the reaction SiH4* + F* → SiH3* + HF* on Si-terminated NbSi2(10-12) precovered with 16.3 F per nm² (supercell area of 1.53 nm²) was studied in RPBE//rev-vdW-DF2 (remark: the surface itself rearranges; it may split as it lands; the layer rearranges into a higher form than its reference, and a lower one may exist; the layer has a lower arrangement that the search missed; may include a further rebuilding of the surface; only an estimate, as no saddle converged), where its reaction barrier referenced to the separately adsorbed reactants equals 2.69 eV. Within GGA-PBEsol, the band of the O-H stretch of weakly hydrogen-bonded OH bonded to Al (the lower in wavenumber of 2 such; 6 modes per cell) on AlN(0001) slab with its topmost Al atoms present as 75% Al–OH and 25% Al–H2O (1.0 nm² surface cell) (remark: not checked against measurements; the slab has an unscreened polarization field) is found to have an absolute IR intensity A per cell (E-field perpendicular to the surface) of 40 km/mol. Within one-shot HSE06 on r2SCAN+rVV10 orbitals and geometries, a free-standing (110) film of 6 cation layers cut from rutile (P42/mnm) TiO2 (2×1 cell, bare, doped with 1 Zr for Ti per 38 Å² cell, dopants in the middle layers) (remark: not checked against measurements; one-shot gaps come out too wide in this compound; the k-mesh can miss a band edge) is found to have an electron affinity (E_vac − EC), higher-E_vac face of 4.54 eV, an EEA on the low-vacuum-level side of the slab of 4.33 eV and a calculated bandgap energy (counting any surface states) of 3.88 eV. Within r2SCAN+rVV10, initially bare WO3(001) (monoclinic phase) + 3.7 HCl/nm² adsorbed (1.08 nm² supercell) (remark: from a provisional projection) is found to have a mean H-O ICOHP for added hydrogen bonded to 1 O of -8.59 eV and a ⟨ICOBI⟩(H–O), added H, CN_O = 1 of 0.66. Within LAK ΔSCF on r2SCAN geometries, an added Si atom (bonded to 1 O at 1.76 Å, 2 Ti at 2.57 to 2.59 Å and 1 Zr at 2.81 Å; 2.1 Å into the orthorhombic Hf0.5Zr0.5O2 from the electrode's outer plane that the polarization points towards) at Si on Zr's site (2.1 Å into the orthorhombic Hf0.5Zr0.5O2 from the electrode's outer plane that the polarization points towards) in a stack of TiN(111)/orthorhombic Hf0.5Zr0.5O2/TiN(111) stack (remark: atoms' shifts narrowly missed their lab check; one small model of the interface; includes a wider rearrangement of the stack; atoms move off their sites; the stack's own moments are left out; the oxide's binding energies are probably too high) is found to have a Si 2p core-electron binding energy (CEBE) from the Fermi level, with one-line calibration to experiment of 99.69 eV. Within r2SCAN meta-GGA, an O atom (bonded to 3 In and 1 Zn; to 2 In and 1 Zn without the defect; 3.73 Å from the defect) at an O vacancy holding one H (charge +1; as H on metal; the missing O was bonded to 1 In and 3 Zn; nearest metals Zn at 2.0 Å, In at 2.2 Å, Zn at 2.3 Å, In at 3.0 Å and Zn at 3.1 Å) in amorphous In-Zn-O with In:Zn = 1:1 (remark: not checked against measurements; a learned potential made the glass; includes a lasting rearrangement of the glass; without the cell's charged background, about 0.2 eV higher per unit of positive charge; with the core hole its sign may differ) is found to have an initial-state oxygen 1s core-electron binding energy minus its mean value in the film without defects of 0.25 eV and an initial-state ΔBE(O 1s) vs. the same atom without the defect of 0.17 eV. Within r2SCAN on r2SCAN+rVV10 geometries, a C atom (in a molecule with no bond to the surface; bonded to N and 2 C; C-N 1.35 Å, C-C 1.39 to 1.41 Å) of intact adsorbed benzotriazole on β-Si3N4(0001) (6.0 NH2/nm², 6.0 NH/nm²) (coverage 0.67 × 10¹⁴ cm⁻²) is found to have an initial-state Bader charge of C (no core hole) of 0.39 e, a Bader charge of C with the core hole (hole charge included) of -0.80 e and a Bader electrons gained by the adsorbate upon core-hole creation (overestimates the charge transfer) of 0.08. a single V adatom on Cu(100) was studied in transition-state theory on RPBE with r2SCAN+rVV10's prefactor (remark: the same calculation in r2SCAN+rVV10 missed its lab check on barriers), where its adatom hop rate per path along the easy diffusion direction at 25 °C equals 75000 s⁻¹, its adatom hop rate per path along the easy diffusion direction at 100 °C equals 2.6e+06 s⁻¹, its adatom hop rate per path along the easy diffusion direction at 250 °C equals 1.4e+08 s⁻¹ and its adatom hop rate per path along the easy diffusion direction at 400 °C equals 1.4e+09 s⁻¹. the reaction CH3OH* → CH3* + OH* on Ir(211) precovered with 1.6 hfac per nm² (1.82 nm² cell, hfac: hexafluoroacetylacetonate) was studied in harmonic transition-state theory on rev-vdW-DF2 (remark: this method missed its lab check on clean surfaces' barriers; any barrier to entering the layer is left out), where its log10 of the unblocked reaction probability per gas-surface encounter at 300 °C (no blocking by the layer) equals -3.6. The etch step (*O)SiF3 + HF(g) + H2O(g) → *OH + H2O(g) + SiF4(g) (HF breaking the last Si-O back bond, with H2O as the proton's relay; once the site has reacted with 2 HF) on a-SiO2 (1.4 free OH nm⁻²) (four-coordinate Si site, Si-F = 1.56/1.57/1.58 Å and Si-O = 1.59 Å in the initial state, 1.59 Å bond dissociates, 1.45 nm² periodic cell) was studied in RPBE//r2SCAN+rVV10 (remark: not checked against measurements; one patch of a glass that a learned potential made; one site of one small amorphous model; the surface is metastable, as it has a lower form), where its co-adsorption energy of the two reactant molecules (negative if bound) equals -0.94 eV. a parallel MgCl2 (top)/HfS2 (bottom) bilayer along the AbC AbC → AbC BcA sliding path (registry given bottom first, anions in caps, strained to a shared lattice constant a) was studied in optB86b-vdW (remark: not checked against measurements), where its lattice const. equals 3.617 Å, its change in electrostatic potential difference across the slab (vacuum above minus vacuum below) equals -38.3 mV, its half the magnitude of the change in 2D out-of-plane polarization on switching equals 0.170 pC/m and its peak interlayer shear stress (AbC AbC start) equals 294 MPa. The reaction N-H* + Sn(NMe2)4 → N-Sn(NMe2)3* + HNMe2 (first ligand exchange) on TiN(111), with a full layer of NH in the places of the next N (0.93 nm² supercell) was studied in r2SCAN+rVV10 (remark: this method missed its lab check on barriers; a lower path may exist; a structure isn't fully relaxed; the saddle covers only part of the step), where its activation energy with respect to the adsorbed reactant equals 0.87 eV, its transition-state energy relative to the separated reactants equals -0.01 eV, its backward barrier from the adsorbed products equals 1.50 eV and its energetic span of the reaction path, desorption included (largest rise from any state to a later one) equals 0.87 eV. Within HISS, H-decorated As_Si near the interface of a HfO2/SiO2 stack on Si0.75Ge0.25(001) strained to the Si lattice (3.1 Å below interface 1 on the Si0.75Ge0.25 side, top SiO2/Si0.75Ge0.25(001) interface) (remark: one site in one model; the passivant doesn't stay bonded at the defect; not checked against measurements) is found to have an Eb vs. free H atom (EF = EV of Si0.75Ge0.25, positive when bound) of 0.93 eV, a binding energy with respect to free atomic hydrogen for a mid-gap Fermi level in Si0.75Ge0.25 (positive means favourable) of 1.39 eV and an E_bind(H) (isolated-atom reference, exothermic positive, EF = E_CBM of Si0.75Ge0.25) of 1.97 eV. The band of the antisymmetric C-H stretch of CH3 bonded to Mo and Si (2 modes per cell) at the reacting site after the step SiMe3(NMe2) → SiMe3* + NMe2* on pristine Mo(110) (1.1 nm² surface cell) was studied in rev-vdW-DF2 (remark: such values missed their lab check in r2SCAN+rVV10; the product may have lower forms), where its intensity-weighted ⟨ν̃_harm⟩ equals 3008 cm⁻¹. Ru interstitial at the 90° Shockley partial dislocation in Si (Fd-3m) (Burgers vector 1/6⟨112⟩, line along ⟨110⟩, glide plane (111), core structure: glide set, with the single-period reconstruction, one defect per 15.4 Å of line) was studied in HSE06 on r2SCAN geometries (remark: not checked against measurements), where its equilibrium charge state q at the dislocation core for EF = E_VBM + Eg/2 equals 0.00 e, its thermodynamically stable defect charge state in bulk, midgap Fermi level equals 0.00 e, its Fermi level above the bulk VBM at which the defect in the bulk changes between charge states +1 and 0 equals 0.12 eV and its Fermi level above the bulk VBM at which the defect in the bulk changes between charge states 0 and -1 equals 1.14 eV. Within HSE06 ΔSCF on r2SCAN+rVV10 geometries, a C atom (in CH2Al; bonded to 2 H and Al) of the adsorbed product of the step O-AlMe2* → O-Al(CH2)* + CH4 (earlier: AlMe3 monomer binds at O-H and loses Me as CH4) on hydroxylated α-Al2O3(0001), with 15.3 bridging OH per nm² (coverage 0.73 per nm²) (remark: not checked against measurements; the product may have lower forms) is found to have a chemical shift of the carbon 1s binding energy relative to carbon bound to 3 H and Al in vapour-phase trimethylaluminium of -4.85 eV.